Computed values

Ti2Rh5Al (Pbam), dilute solid solution of molybdenum | DFT-r2SCAN | heat of solution of Mo: -0.15 eV | heat of solution of Mo at saturation: 0.20 eV | change of volume by one atom of Mo: 0.9 Å³
Sr23Ni24CrO72 (P1) | r²SCAN+U (remark: the magnetic order is undecided) | net magnetic moment: 0.03 μB per atom